orthorhombic IrMn₂ [Cmcm], (131) surface
functional: r2SCAN
electron work function: 4.73 eV

monoclinic Hf₃OZr [C2/c]
functional: r2SCAN
magnetic moment: 0.00 Bohr magnetons per atom

orthorhombic AsFeTa [Pnma], (011) surface
functional: r2SCAN
specific surface energy: 1.50 J/m^2

cubic CdLa₂O₄ [Fd3̄m], (111) surface
functional: r2SCAN
specific surface energy: 0.55 J/m^2

tetragonal Be₂N₂Sr [I4/mcm]
functional: r2SCAN, quasi-harmonic to first order
direction-averaged linear expansion coefficient αL(300 K) computed with the r2SCAN functional: 9.7 ppm/°C
mean linear CTE (300–1000 K, r2SCAN): 11.6 ppm/°C
mode-averaged Grüneisen parameter at 300 K calculated with the r²SCAN functional: 1.27
αV BT (300 K, r²SCAN): 2.76 MPa/K

Cs2NaInCl6 [Fm-3m], (110) surface
functional: r2SCAN
specific surface energy: 0.24 J/m^2

monoclinic AgCsN₂O₆ [C2/m]
functional: r2SCANh
calculated E_gap: 4.10 eV

IrB3 [P63/mmc], (10-12) surface
functional: r2SCAN
electron work function: 4.83 eV

orthorhombic O₅Sc₂Ti [Pnma]
functional: HSE06
lattice thermal conductivity along the a axis at 300 K from the Boltzmann transport equation with HSE06: 5.38 W/mK
κL along b at 300 K (BTE, HSE06): 7.29 W/mK
HSE06 lattice thermal conductivity κ_lat in the c direction at 300 K from the phonon Boltzmann equation: 6.18 W/mK
phonon mean free path at which the normalized cumulative κL reaches 0.5 (BTE with HSE06, T = 300 K): 17.8 nm
mean lattice contribution to the thermal conductivity at 300 K with all elements monoisotopic (Boltzmann equation, HSE06): 6.33 W/mK
4ph share of heat-carrying phonon scattering at T = 300 K in HSE06: 5.1 %

orthorhombic BaOSeZn [Cmcm], temperature: 300
functional: r2SCAN
lattice contribution to the thermal conductivity at 300 K, maximized over direction (Boltzmann equation, r2SCAN functional): 2.99 W/mK
r2SCAN-BTE orientationally averaged lattice thermal conductivity at 300 K in the isotopically pure limit: 2.22 W/mK
relative weight of four-phonon processes in the scattering of heat-conducting phonons at 300 K (r2SCAN Boltzmann transport): 18.2 %
Λ at κ_cum/κL = 0.5 (r2SCAN phonon BTE, 300 K): 10.8 nm
lattice thermal conductivity along the a axis at 300 K from the Boltzmann transport equation with r2SCAN: 2.11 W/mK
b-axis κl at T = 300 K obtained by solving the BTE with the r²SCAN functional: 1.50 W/mK

triclinic BrDyMoO₄ [P1̄]
functional: HSE06
remark: 4f levels left out
calculated minimum direct band gap: 3.23 eV

orthorhombic Au₅Mn [Pmmn]
functional: PBEsol
max. current spin polarization P_max over all directions (e–ph scattering only): 0.00 %
magnitude of the average transport spin polarization (electron–phonon scattering only): 0.00 %
intrinsic (phonon-limited) resistivity along the easy transport direction at 300 K: 12.48 micro-ohm cm

chalcopyrite AgGaSe₂, temperature: 300
functional: HSE06
κph at 300 K along the most thermally conductive direction, from the BTE at the HSE06 level: 1.24 W/mK
mean lattice contribution to the thermal conductivity at 300 K with all elements monoisotopic (Boltzmann equation, HSE06): 1.22 W/mK
4-phonon scattering normalised by total scattering for heat-transporting modes at 300 K (phonon Boltzmann equation, HSE06 hybrid DFT): 26.0 %
phonon mean free path at which the normalized cumulative κL reaches 0.5 (BTE with HSE06, T = 300 K): 31.7 nm
lattice thermal conductivity along the a axis at 300 K from the Boltzmann transport equation with HSE06: 1.24 W/mK
κL along b at 300 K (BTE, HSE06): 1.24 W/mK
measured: thermal conductivity = 1.1 W/(m K) (single crystal, in the basal plane)

CdSnGeSbP [P1], (1-11) surface
functional: r2SCAN
specific surface energy: 0.47 J/m^2

rhombohedral Mo₃Si₂V₃ [R32]
functional: r2SCAN with the coupling to phonons
Sommerfeld constant from r2SCAN with any spin-orbit coupling correction included: 9.70 mJ/(mol K²)

monoclinic C₄InNb₈ [C2/m]
functional: r2SCAN
G: 94 GPa
elastic modulus: 245 GPa

orthorhombic As₄Ba₃Pt₄ [Immm]
functional: r2SCAN
G: 37 GPa
elastic modulus: 96 GPa

geikielite (MgTiO3) [R-3]
functional: r2SCAN
magnetic moment: 0.00 Bohr magnetons per atom

trigonal C₃Ti₂V [P3̄m1], spin-orbit: if heavy
functional: r2SCAN
ρph(300 K) along the best-conducting direction (r2SCAN, SOC-corrected where applicable): 28.73 micro-ohm cm
maximum-to-minimum directional resistivity ratio from r2SCAN with any spin-orbit coupling correction: 1.21
r2SCAN Ziman electron-phonon resistivity at 77 K, SOC-corrected where applicable: 2.18 micro-ohm cm
d ln ρe-ph/dT at T = 300 K (r2SCAN, SOC-corrected where applicable): 0.475 % per K
electron transport relaxation time τtr at 300 K (Drude model, r2SCAN, incl. any SOC correction): 8.6 fs
Drude plasma frequency from r2SCAN, SOC-corrected where applicable: 4.17 eV

LaCo5Ge3 [Cmcm]
functional: r2SCAN
formation energy from the elements: -0.28 eV/atom

SrCo2Ge2 [I4/mmm]
functional: LDA
calculated E_gap: 0.00 eV

CrI3 [P63/mcm]
functional: r2SCAN+U+rVV10
remark: without scattering by spins
r2SCAN+U phonon thermal conductivity in the a direction at 300 K from Boltzmann transport theory: 0.58 W/mK
κ_lat,b (300 K, BTE, r²SCAN+U): 0.58 W/mK
r²SCAN+U Boltzmann transport lattice thermal conductivity κ_lat along [001] at 300 K: 8.83 W/mK
average κL at 300 K without isotope scattering (r2SCAN+U, phonon BTE): 3.36 W/mK
largest eigenvalue of κ_lat (r2SCAN+U, phonon BTE, T = 300 K): 8.83 W/mK

hexagonal GaN₃Y₄ [P6₃/mmc]
functional: r2SCAN
magnetic moment: 0.00 Bohr magnetons per atom

rhombohedral CsGa₇ [R3̄m]
functional: r2SCAN
r2SCAN square-wire resistivity ρ (w = 8 nm, T = 300 K, any SOC correction included): 108.7 micro-ohm cm
electron transport relaxation time τtr at 300 K (Drude model, r2SCAN, incl. any SOC correction): 7.3 fs
r2SCAN Ziman electron-phonon resistivity at 77 K, SOC-corrected where applicable: 20.14 micro-ohm cm
Drude plasma frequency from r2SCAN, SOC-corrected where applicable: 2.58 eV
d ln ρe-ph/dT at T = 300 K (r2SCAN, SOC-corrected where applicable): 0.348 % per K
electrical resistivity anisotropy ratio (max/min): 10.58

orthorhombic CI₃Th₂ [Ibam], (110) surface
functional: r2SCAN
electron work function: 3.33 eV

monoclinic CoGe₃Sc₃ [C2/m]
functional: r2SCAN
average volume per atom: 17.6 A^3/atom

monoclinic CsO₈Pt₄ [C2/m]
functional: HSE06
formation energy from the elements: -0.63 eV/atom

orthorhombic CaRh₂Si [Pnma], (110) surface
functional: r2SCAN
specific surface energy: 1.30 J/m^2

rhombohedral NiO₂Pt [R3̄m]
functional: r2SCAN
average volume per atom: 10.6 A^3/atom

trigonal GaGeO₃ [P3̄1m]
functional: DD-RSH-CAM with spin-orbit coupling
calculated E_gap: 5.58 eV

hexagonal Mo₃O₈Sr₂ [P6₃mc]
functional: r2SCAN+U with the gap of HSE06
minimum wavelength for anomalous GVD in a waveguide: 820 nm

orthorhombic MnO₄S [Cmcm]
functional: r2SCAN+U
calculated E_gap: 4.85 eV